Simulation summary

| compound | space group | case | theory | remark | result |
|---|---|---|---|---|---|
| face-centered cubic Au(111) surface | - | 7.0 Å thick film | DFT-LDA | doubtful | D(E) averaged from about 0.2 eV below to about 0.2 eV above E_F 0.314 states/eV per atom |
| IrAl₃(111) surface | No. 221 | 6.7 Å thick film | GGA-PBEsol | doubtful: the k-mesh, or the interpolation on it, may be too coarse | D(E) averaged from about 0.2 eV below to about 0.2 eV above E_F 0.416 states/eV per atom |
| Fe₂Co(110) surface | No. 67 | 3.5 Å thick film | GGA-PBE | - | D(E) averaged from about 0.2 eV below to about 0.2 eV above E_F 0.968 states/eV per atom; spin polarization near E_F -64.53 %; largest local spin magnetic moment μ_spin 2.777 Bohr magnetons |
| HfTaC2 | P4/mmm | (110) surface, 9.1 Å film | GGA-PBE | - | D(E) averaged from about 0.2 eV below to about 0.2 eV above E_F 0.224 states/eV per atom |
| BN | - | (110) slab, about 8 Å thick, with indium in place of the outermost boron | GGA-PBEsol | - | D(E) averaged from about 0.2 eV below to about 0.2 eV above E_F 0.258 states/eV per atom |
| L12 TaIr3 | Pm-3m | (111) surface, 9.1 Å film | WC | - | D(E) averaged from about 0.2 eV below to about 0.2 eV above E_F 0.825 states/eV per atom |
| Ta₂WCN₂(010) surface | No. 38 | 8.8 Å thick film | GGA-PBEsol | - | D(E) averaged from about 0.2 eV below to about 0.2 eV above E_F 0.456 states/eV per atom |
| AgSb2AlSe5 | P3m1 | sheet, 1 layer | r²SCAN+rVV10 | - | D(E) averaged from about 0.2 eV below to about 0.2 eV above E_F 0.229 states/eV per atom |
| TaMo₂S₅Se | No. 8 | - | PBE+D3(BJ) | - | D(E) averaged from about 0.2 eV below to about 0.2 eV above E_F 0.321 states/eV per atom |
| AuIn2Sn2 | C2/m | (001) surface, 12.7 Å film | WC | - | D(E) averaged from about 0.2 eV below to about 0.2 eV above E_F 0.493 states/eV per atom |
| orthorhombic OsB₂(100) surface | - | 7.2 Å thick film | r2SCAN meta-GGA | - | D(E) averaged from about 0.2 eV below to about 0.2 eV above E_F 0.262 states/eV per atom |
| VTiTaC₃(110) surface | No. 107 | 4.3 Å thick film | GGA-PBEsol | - | D(E) averaged from about 0.2 eV below to about 0.2 eV above E_F 0.459 states/eV per atom |